DFT results

We ran HSE06 on boron on the nitrogen site (BN) in c-boron nitride (charge +1, spin 1/2, about Cs symmetry, nucleus: B with 3 N at 1.52 to 1.54 Å and 1 B at 1.73 Å, 1.73 Å from the atom with the most spin) (remark: the ground state is unsure; in a test radical the isotropic part was over 25% off the all-electron value) and found that its ¹¹B isotropic HFCC is 56.3 MHz and its ¹¹B anisotropic hyperfine constant b (A∥ = a + 2b) is 23.2 MHz.

When a boron–gallium defect pair (BC–GaSi) in 4H-carborundum (P63mc) (4H polytype, charge -1, spin 1/2, on the hexagonal site of Si and the quasi-cubic site of C, about Cs symmetry, nucleus: B with 3 Si at 1.91 Å and 1 Ga at 2.12 Å, part of the defect and with the most spin) is calculated with PBEsol on HSE06 geometries, the ¹¹B isotropic HFCC is 16.8 MHz, the ¹¹B anisotropic hyperfine constant b (A∥ = a + 2b) is 23.2 MHz, the ¹¹B nuclear quadrupole coupling eQV_zz/h is 2.23 MHz and the spin density integrated over the atom's Voronoi cell is 0.360 electrons.